First-principles data

- the reaction AlFI2* → AlFI* + I* on Al/Co-terminated CoAl(110): rev-vdW-DF2 Al-I distance in the transition state (breaking bond) 3.65 Å, magnitude of the transition state's imaginary frequency (rigid slab) 14 cm-1, net Bader charge on the adsorbate in the transition state 0.03 e, zero-point correction to the forward barrier -0.01 eV